Simulation summary

m-hafnium(IV) oxide, Te replacing O, O sublattice position coordinated by 4 Hf atoms, mean separation 2.20 Å, total spin magnetization 0 μB (charge state +4), 1 μB (charge state +3); HSE06 + one-dimensional multiphonon theory (remark: it has rearranged away from the named sites; one charge is never the lowest (negative U); an unsure charge correction; from an extrapolated curve; other routes probably dominate; such values missed their lab check badly, and real capture can be far faster); direct nonradiative multiphonon electron capture cross section at T = 300 K, initial charge state +4 3.2e-18 cm²; direct nonradiative multiphonon electron capture cross section at T = 150 K, initial charge state +4 1.2e-18 cm²; direct nonradiative multiphonon electron capture cross section at T = 450 K, initial charge state +4 1.2e-17 cm²; direct multiphonon electron capture coefficient at 300 K for the defect in charge state +4 3e-11 cm³/s; local Arrhenius activation energy of the electron-capture cross-section σ_n at about 300 K, trap charge +4 before capture 0.07 eV
hydroxylated wurtzite ZnO(0001) (5.6 bridging OH/nm²), surface O atom (bonded to H and 2 Zn; accepting an H bond from O; 0.2 Å above the adsorbate-free surface's top heavy atom) beside reacted acetic acid (split into C2H3O2 (on Zn) and H (on O)), surface coverage 0.92 nm⁻²; r2SCAN+rVV10 (remark: the slab has an unscreened polarization field; other products may be lower); oxygen–hydrogen bond length 0.96 Å; smallest bond length d(O–Zn) 2.08 Å; longest O–Zn bond 2.12 Å; H···A hydrogen-bond length (accepted from O) 1.84 Å
CH₃C(C)CCH₃(a) → CH₃C(C)CCH₂(a) + H(a) on the (110) face of CsCl-prototype RuSi terminated by both Ru and Si; harmonic transition-state theory on rev-vdW-DF2 (remark: this method missed its lab check on barriers); log10 of the forward rate coefficient in s⁻¹ at 200 °C 6.7; log10 of the forward rate coefficient in s⁻¹ at 300 °C 7.8; log10 of the forward rate coefficient in s⁻¹ at 400 °C 8.5; lg(k_rev/s⁻¹) at 300 °C, site-normalised, unit coverages 9.0
gas-phase dissociative ionization e⁻ + BEt → B⁺ + C2H5 + 2 e⁻; ωB97M-V//ωB97X-D3(BJ) (remark: not checked against measurements); 0 K thermochemical threshold energy 12.08 eV
4H-carborundum, F in an interstitial position next to Cl replacing C, lowest-energy configuration for each charge state; DD-r2SCAN (remark: not checked against measurements); charge-state +2 relaxation volume, Fermi level pinned to the valence band edge 17.4 Å3; defect relaxation volume in charge state +2 at E_F = E_CBM 18.4 Å3; change in formation energy per unit tensile biaxial strain in the (001) plane for charge state +2 with the Fermi level at the valence band maximum -539 meV/%; strain derivative of the defect formation energy for uniaxial stress along [100] (tensile strain positive), charge state +2, E_F at the VBM, minimum over defect orientations -235 meV/%; maximum strain derivative of the defect formation energy over orientations, uniaxial tension along [100], charge state +2, Fermi level at the VBM -174 meV/%
β-trisilicon tetranitride, Mg replacing Si, charge 0, spin 1, about Cs symmetry, nucleus: N with 3 Si at 1.72 to 1.74 Å, 5.58 Å from the atom with the most spin, mean of 2 alike; PBEsol on HSE06 geometries; isotropic hyperfine parameter A_iso of ¹⁴N 0.70 MHz; axial part b of the ¹⁴N hyperfine interaction (A∥ = a_iso + 2b) 0.80 MHz; C_Q(¹⁴N) -1.96 MHz; N↑ − N↓ in the atom's Voronoi cell 0.029 electrons
H-passivated Ge(110), neutral C atom on Ge's site, in-plane supercell area 1.36 nm²; RPBE//r2SCAN+rVV10 (remark: r2SCAN+rVV10 missed its lab check); E_seg(6→surface), negative = favourable -1.50 eV; segregation energy from the 6th to the 2nd atomic layer, negative if favorable -0.34 eV; segregation energy from the sixth atomic layer to the third atomic layer, negative if favourable -0.08 eV; E_seg(6→4), negative = favourable -0.03 eV
hydroxylated m-ZrO₂(1̄11) surface (4.5 bridging OH/nm²), reaction O-[C5H13O2Si]* + MoO2Cl2 → O-MoOCl2(O[C5H13O2Si])* at a full inhibitor layer of trimethoxy(propyl)silane (bound by Si(nPr)(OMe)3 + H* → SiC5H13O2* + CH4O; 2.3 per nm²), in-plane cell area 1.33 nm²; rev-vdW-DF2//r2SCAN+rVV10 (remark: not checked against measurements; from a constrained structure, not a true saddle; the true top may be higher); energy of the transition state with respect to the separated reactants 0.75 eV; barrier height measured from the adsorbed state 0.94 eV